First-principles data

Formula  System  Theory  Remark  Initial-state O 1s binding energy relative to the average for oxygen in the defect-free film [eV]  Initial-state O 1s core-level binding energy shift relative to the same atom in the defect-free structure [eV]
amorphous In-Ga oxide (In:Ga = 2:1)  O atom (bonded to 3 In; 2.57 Å from the defect) at interstitial H (charge -1; as a hydroxyl; nearest metals Ga at 2.4 Å, In at 2.5 Å, Ga at 2.6 Å, In at 2.6 Å and In at 2.7 Å)  r2SCAN  not checked against measurements; a learned potential made the glass; metals trap two of the electrons, and in HSE06 such forms are almost never as stable as charge +1; without the cell's charged background, about 0.2 eV higher per unit of positive charge; with the core hole its sign may differ  -0.51  0.06
amorphous InGaZnO4 of low density (5.53 g/cm³)  O atom (bonded to 2 In and 2 Zn; 3.81 Å from the defect) at an O vacancy (charge +2; the missing O was bonded to 2 Ga and 1 Zn; nearest metals Ga at 1.8 Å, Zn at 2.0 Å, Ga at 2.1 Å, Ga at 3.3 Å and Ga at 3.7 Å)  r2SCAN  not checked against measurements; a learned potential made the glass; without the cell's charged background, about 0.2 eV higher per unit of positive charge; with the core hole its sign may differ  -0.37  -0.23
amorphous In-Ga-Zn-O (In:Ga:Zn = 2:1:1)  O atom (bonded to 3 In and 1 Zn; 3.39 Å from the defect) at interstitial H (charge -1; as a hydroxyl; nearest metals In at 2.7 Å, In at 2.8 Å, In at 2.9 Å, Ga at 2.9 Å and Ga at 2.9 Å)  r2SCAN  not checked against measurements; a learned potential made the glass; metals trap two of the electrons, and in HSE06 such forms are almost never as stable as charge +1; includes a lasting rearrangement of the glass; without the cell's charged background, about 0.2 eV higher per unit of positive charge; with the core hole its sign may differ  0.06  -0.04
amorphous InZnO_x (In/Zn = 1/2)  O atom (bonded to 3 In and 1 Zn; 3.60 Å from the defect) at an O vacancy (charge +2; the missing O was bonded to 4 In; nearest metals In at 2.4 Å, In at 2.4 Å, In at 2.5 Å, In at 2.7 Å and Zn at 3.0 Å)  r2SCAN  not checked against measurements; a learned potential made the glass; the structure isn't a minimum in HSE06; without the cell's charged background, about 0.2 eV higher per unit of positive charge; with the core hole its sign may differ  0.12  -0.16